DFT results

| Formula | System | Method | Remark | Result |
|---|---|---|---|---|
| dissociation of adsorbed BO into adsorbed B and O on the Ru/Si-terminated (110) surface of CsCl-type RuSi | - | r²SCAN+rVV10//rev-vdW-DF2 | the same calculation in rev-vdW-DF2 missed its lab check; the surface itself rearranges | activation barrier from the adsorbed reactant 2.27 eV |
| the reaction CoCl2* → CoCl* + Cl* on Co/Si-terminated CoSi2(110) | - | RPBE//rev-vdW-DF2 | it probably has a faster way to split | activation barrier from the adsorbed reactant 0.34 eV; energy of the transition state relative to the gas-phase reactant -1.93 eV |
| dissociation of SiH3Br* into SiH3* and Br* on the Si-terminated TiSi(210) surface (lattice parameters b < c < a) | - | RPBE//rev-vdW-DF2 | it probably has a faster way to split | activation barrier from the adsorbed reactant 0.04 eV; energy of the transition state relative to the gas-phase reactant -0.60 eV |
| reaction HCl* → Cl* + H* on Mo/Si-terminated tetragonal MoSi2(110) | - | rev-vdW-DF2 | this method missed its lab check; the saddle is mainly another motion than the bond's breaking | activation barrier from the adsorbed reactant 0.03 eV; energy of the transition state relative to the gas-phase reactant -0.48 eV |
| the reaction HCOOH* → CHOH* + O* on Rh(111) precovered with 9.9 CO per nm² | 1.01 nm² cell | rev-vdW-DF2 | this method missed its lab check on clean surfaces' barriers; the barrier may be too high, as the path starts above the reactants' lowest state | activation barrier from the adsorbed reactant 1.98 eV; reverse activation barrier from the separately adsorbed products 0.89 eV; energy of the transition state relative to the gas-phase reactant 1.09 eV |
| loss of one H atom from adsorbed CH3CH(CH3)OH to the Ir(111) surface, leaving CH3CH(CH2)OH* and H* | - | RPBE//rev-vdW-DF2 | - | activation barrier from the adsorbed reactant 0.91 eV; energy of the transition state relative to the gas-phase reactant 0.95 eV |
| loss of one H atom from adsorbed CH3CC to the Mo(111) surface, leaving CH2CC* and H* | - | rev-vdW-DF2 | this method missed its lab check | activation barrier from the adsorbed reactant 0.41 eV |
| the reaction SiCl2OCH(CH3)2* → SiClOCH(CH3)2* + Cl* on Si-terminated C54-TiSi2(111) | - | optB88-vdW//rev-vdW-DF2 | the same calculation in rev-vdW-DF2 missed its lab check | activation barrier from the adsorbed reactant 0.39 eV |
| dissociation of I from adsorbed SiI2OC(CH3)(CHC(CH3)(O)), leaving SiIOC(CH3)(CHC(CH3)(O))* with I* also adsorbed, on the Si-terminated (111) facet of NiSi2 | - | RPBE//rev-vdW-DF2 | - | activation barrier from the adsorbed reactant 0.61 eV |
| cleavage of fluorine from surface-bound CH3F, with CH3 and F both staying adsorbed, on Al3Ti(110) terminated by aluminum | - | optB88-vdW//rev-vdW-DF2 | the same calculation in rev-vdW-DF2 missed its lab check | activation barrier from the adsorbed reactant 0.48 eV; energy of the transition state relative to the gas-phase reactant 0.21 eV |
| Al(C2H5)Cl2* dissociation into AlCl2* and C2H5* on the Al/Co-terminated CoAl(110) surface | - | r²SCAN+rVV10//rev-vdW-DF2 | the same calculation in rev-vdW-DF2 missed its lab check; the slab's lower magnetic state isn't used | activation barrier from the adsorbed reactant 0.21 eV; energy of the transition state relative to the gas-phase reactant -1.78 eV |
| dissociation of adsorbed SiF3I into adsorbed SiF2I and an adsorbed F atom on Si-terminated MnP-type RhSi(011) (axes b < a < c) | - | RPBE//rev-vdW-DF2 | further bonds break past the saddle; the reactant is unbound in this method, so this means little | activation barrier from the adsorbed reactant 0.92 eV |
| loss of one H atom from adsorbed CH2C(C)CH2O to the Ru(10-15) surface, leaving CH2C(C)CHO* and H* | - | RPBE//rev-vdW-DF2 | - | activation barrier from the adsorbed reactant 0.98 eV |
| cleavage of hydrogen from surface-bound CHNH, with HCN and H both staying adsorbed, on Mo3Si(110) terminated by silicon | - | r²SCAN+rVV10//rev-vdW-DF2 | the same calculation in rev-vdW-DF2 missed its lab check | activation barrier from the adsorbed reactant 1.51 eV |
| reaction ring-C6* → chain-C6* on Al/Sc-terminated Al3Sc(111) | chain-C6: a chain of bare carbon atoms, ring-C6: a ring of bare carbon atoms | RPBE//rev-vdW-DF2 | - | activation barrier from the adsorbed reactant 1.36 eV |
| loss of one H atom from adsorbed CH3C(CH2)OH to the Cu(111) surface, leaving CH3C(CH)OH* and H* | - | r²SCAN+rVV10//rev-vdW-DF2 | the same calculation in rev-vdW-DF2 missed its lab check | activation barrier from the adsorbed reactant 1.25 eV; energy of the transition state relative to the gas-phase reactant 0.42 eV |